DFT results

BLYP run on Rb2PdF6 in P-3m1 finished: E_f = -2.20 eV atom⁻¹
PBEsol+SOC run on L10 TaIr finished: E_f = -0.59 eV atom⁻¹
DFT (PBEsol) run on BeAg2IBr3 in Cm, no. 8 finished: E_f = -0.67 eV atom⁻¹
DFT (PBEsol) run on Ga5B3N6As2 in P3m1, no. 156 finished: E_f = -0.24 eV atom⁻¹
PET-OMAD-S (machine-learned potential) run on Ga5N3PAs in Imm2 finished: E_f = -0.31 eV atom⁻¹
hybrid DFT (HSE06) run on Na4BrCl3 in Amm2, no. 38 finished: E_f = -1.82 eV atom⁻¹
MACE-MPA-0 (machine-learned potential) run on Ti2Nb in Cmcm, no. 63 finished: E_f = 0.06 eV atom⁻¹
PET-OMAD-S (machine-learned potential) run on CdHg3Te4 in R3m, no. 160 finished: E_f = -0.19 eV atom⁻¹